formula  system  method  remark  shortest bond from adsorbate Hf to surface Ti [Å]  shortest bond from adsorbate H to surface Ti [Å]  shortest bond from adsorbate N to surface Ti [Å]  largest change in Hf-N bond length on adsorption [Å]  largest change in C-H bond length on adsorption [Å]  largest change in C-N bond length on adsorption [Å]
Hf(NMe2)4/Ti(0001)  not dissociated, surface concentration 0.84E14 cm-2  r²SCAN+rVV10  may include a change of the slab's magnetic state; the slab's magnetism is unchecked; the slab's magnetism is probably much exaggerated; at best metastable, as a reacted form is lower in r2SCAN+rVV10  2.88  2.17  2.13  0.210  0.036  0.032